DFT results

Ta4VW (space group Pmmm), 1 + 1 superlattice | AM05 (remark: doubtful: it includes the strain energy of another functional's geometry) | E_f 0.0 eV/atom
FeCo2Ni2 (space group P4/n), 2 + 2 superlattice | PBEsol | total magnetic moment per atom 1.4 μB/atom
PNBrCl (space group Cm), 1 + 1 superlattice | PET-MAD-S 1.6+D3(BJ) (machine-learned potential) | cell volume per atom 25 A^3/atom
ordered Hf1.5Zr1.5Pt2Ni (space group Pm), 1 + 1 superlattice | PBEsol | cell volume per atom 18 A^3/atom
LiBa2CuO4 (space group P4/mmm) | RPA@r²SCAN | E_f -2.0 eV/atom
AlSb (space group P42/mnm) | LDA | E_f -0.1 eV/atom [lab value: AlSb (zincblende, F-43m): formation enthalpy = -50.4 kJ/mol, or -0.261 eV/atom (298.15 K)]
ordered Ba0.5Sr0.5Mg2CuIn (space group P4mm), 1 + 1 superlattice | r²SCAN (remark: doubtful: it includes the strain energy of another functional's geometry) | E_f -0.2 eV/atom
ZrSnS2TeSe (space group Pm), 1 + 1 superlattice | LDA | N(E) within ~0.4 eV of E_F 0.244 states/eV per atom